amorphous InGaZnO4, O atom (bonded to 1 In, 1 Ga and 1 Zn; 2.84 Å from the defect) at an O vacancy (charge 0; the missing O was bonded to 2 In and 1 Ga; nearest metals In at 1.9 Å, In at 1.9 Å, Ga at 3.0 Å, In at 3.1 Å and Ga at 3.5 Å) by HSE06 on r2SCAN geometries (remark: such values missed their lab check; a learned potential made the glass) => ¹⁷O quadrupole coupling constant (C_Q) 5.20 MHz
GaN:Si with compensating cation vacancies, layered hexagonal with the layers fixed flat, cation-site fractions 12.5% Si and 4.17% vacant, fully relaxed, single Ga40Si6N48 SQS by r2SCAN+rVV10 (remark: not checked against measurements) => a lattice parameter 3.254 Å, lattice parameter c 4.707 Å